{"formula": "orthorhombic BeAgNaSiS₄(110)", "sg": "C222₁", "xc": "r2SCAN meta-GGA", "surface energy [J/m²]": 0.2}
{"formula": "orthorhombic Pd₃K₂S₄", "sg": "Fmmm", "xc": "HSE06 with spin-orbit coupling", "calculated band gap [eV]": 2.0}
{"formula": "trigonal Rh₂AuS₄", "sg": "P3̄m1", "xc": "r²SCAN+rVV10", "energy of formation [eV per atom]": -0.4}
{"formula": "hexagonal Mo₃Ti₁₂CsC₁₂O₆", "sg": "P6̄2m", "xc": "r2SCAN meta-GGA", "density [g/cm³]": 5.00, "cohesive energy [eV/atom]": 6.84, "states at Fermi level [per eV per atom]": 0.254}
{"formula": "monoclinic NiSrO₃", "sg": "C2/m", "xc": "r²SCAN+U", "remark": "the magnetic order is undecided", "net moment [μB per atom]": 0.0}
{"formula": "YVRu2", "sg": "P4/mmm", "case": "(110) surface", "xc": "r2SCAN meta-GGA", "work function [eV]": 3.6}
{"formula": "tetragonal Fe₂La₂BaO₇", "sg": "P4₂/mnm", "xc": "r²SCAN+U", "volume [Å³ per atom]": 14}
{"formula": "ZrIrPt2", "sg": "P4/mmm", "case": "(221) surface", "xc": "r2SCAN meta-GGA", "work function [eV]": 4.7}
{"formula": "V6IrSn", "sg": "Pm-3", "xc": "r2SCAN meta-GGA", "bulk modulus [GPa]": 210}
{"formula": "hexagonal SiC", "sg": "P6̄m2", "xc": "r2SCAN meta-GGA", "net moment [μB per atom]": 0.0}
{"formula": "tetragonal Fe₂ZrSi₂", "sg": "I4/mmm", "xc": "r2SCAN meta-GGA", "energy of formation [eV per atom]": -0.6}
{"formula": "orthorhombic Al₃ZnGeN₅", "sg": "C222₁", "xc": "r2SCAN meta-GGA", "bulk modulus [GPa]": 203}
{"formula": "monoclinic NbGa₄O₈", "sg": "C2/m", "xc": "r2SCAN meta-GGA", "bulk modulus [GPa]": 165}
{"formula": "Ir10Cu2Au16Be12Cd2Al3", "sg": "Cm", "xc": "r2SCAN meta-GGA", "volume [Å³ per atom]": 14}
{"formula": "monoclinic KB₃SeO₇", "sg": "P2₁/c", "xc": "HSE06 hybrid DFT", "volume [Å³ per atom]": 16}
{"formula": "monoclinic GeSi₅", "sg": "C2", "xc": "HSE06 hybrid DFT", "calculated least direct gap [eV]": 2.49, "calculated band gap with spin-orbit coupling [eV]": 2.01}